Calculated properties

compound & space group & method & remark & orientationally averaged effective hole mass (harmonic average) [m0] \\
\hline
ordered Al$_{0.5}$In$_{0.5}$N & R-3m & PBE & doubtful & 0.710 \\
normal spinel MgGa$_{2}$O$_{4}$ & - & GLLB-SC & doubtful & 1.623 \\